DFT results

Q: What does r2SCAN give for the (111) face of HfZr2 (Cmcm)?
A: The surface energy is 2.02 J/m².

Task: estimate the r2SCAN result for the (130) face of Na10LiAl11O22 (Cm) (remark: may be polar).
Answer: surface energy 1.44 J/m²

Q: What does r2SCAN give for the (210) face of Ti4Co7Si4 (P-43m)?
A: The surface energy is 2.60 J/m².

Q: What does r2SCAN give for the (211) face of LiCdAl3As4 (P-43m) (remark: perhaps lowered by a distortion)?
A: The surface energy is 0.85 J/m².

Q: What does r2SCAN give for the (101) face of La15MoO16Se4S8 (Pmm2) (remark: perhaps lowered by a distortion)?
A: The surface energy is 0.75 J/m².

Q: What does r2SCAN give for the (10-10) face of V2Re (P-3m1)?
A: The surface energy is 3.53 J/m².

Task: estimate the r2SCAN result for the (210) surface of zinc-blende GeC (F-43m).
Answer: surface energy 2.54 J/m²

Task: estimate the r2SCAN result for the (101) face of Ti4N5 (C2/m).
Answer: surface energy 1.30 J/m²